Simulation summary

Task: estimate the a learned potential, in random cells that it relaxed and DFT didn't result for TcIr3PtBe3 (P4mm) (pair: Ir Pt).
Answer: ordering energy from a machine-learning potential, with cells relaxed by the potential rather than by DFT 19 meV/atom

Task: estimate the a learned potential, in random cells that it relaxed and DFT didn't result for NaSn2Sb2 (R-3m) (pair: Sb Sn).
Answer: ordering energy from a machine-learning potential, with cells relaxed by the potential rather than by DFT 93 meV/atom

Q: What does a learned potential, in random cells that it relaxed and DFT didn't give for LiIr (R3m) (pair: Ir Li)?
A: The ordering energy from a machine-learning potential, with cells relaxed by the potential rather than by DFT is 192 meV/atom.